Simulation summary

Crystal	Case	Functional	Remark	Result
Ru_i in amorphous WO3	net charge +3, mean of the cells	r2SCAN	a learned potential made the glass	Bader charge of Ru (at the transition state of migration) 1.50 e; net spin moment (at the transition state of migration) 3 μB; distance from Ru to its nearest atom (at the transition state of migration) 1.73 Å; strain energy of the glass (at the transition state of migration) 5.54 eV
bare RuAl(110)	surface Ru atom (bonded to 6 Al and 4 Ru, and to Ru of the adsorbate; 0.1 Å above the adsorbate-free surface's top heavy atom; Ru-Al 2.53 to 2.63 Å, Ru-Ru 2.98 to 3.10 Å, Ru-adsorbate Ru 3.02 Å) beside intact adsorbed (benzene)(1,3-cyclohexadiene)ruthenium, coverage 1.00 per nm²	r2SCAN on r2SCAN+rVV10 geometries	partly dissociated, with a bond stretched by over 18%; at best metastable, as a reacted form is lower	Bader charge of Ru (ground state) -1.59 e; Bader charge of Ru (with the core hole, counting its charge) -1.44 e